Calculated properties

Formula & Symmetry & Theory & Remark & Result \\
\hline
Y2CuAu & Fm-3m & HISS & without LO-TO splitting & top optical phonon 170 cm⁻¹ \\
Cs$_{4}$TlF$_{5}$ & I4 & DFT (r2SCAN) & - & volume 26.0 Å³ per atom \\
Mn$_{3}$Fe$_{2}$NiAl$_{6}$ & Cmmm & hybrid DFT (HSE06) & doubtful: it relaxed to a cell whose proportions differ from the given one's by over 8% & net moment 1.38 μB per atom \\
SrTl$_{2}$Sb$_{2}$ & R-3m & hybrid DFT (HSE06) & - & density of states within about 0.2 eV of the Fermi level 0.090 states/eV per atom \\